Computed values

compound & system & functional & remark & quadrupole coupling C_Q of ¹⁷O [MHz] \\
\hline
melt-quenched amorphous InGaZnO$_{4}$ (quench rate 3 K/ps) & O atom (bonded to 2 In, 1 Ga and 1 Zn; 3.87 Å from the defect) at an O vacancy (charge +2; the missing O was bonded to 1 In, 1 Ga and 2 Zn; nearest metals Zn at 2.2 Å, In at 2.5 Å, Ga at 2.7 Å, Zn at 3.0 Å and In at 3.5 Å) & LAK on r2SCAN geometries & such values missed their lab check; a learned potential made the glass; includes a lasting rearrangement of the glass & -1.55 \\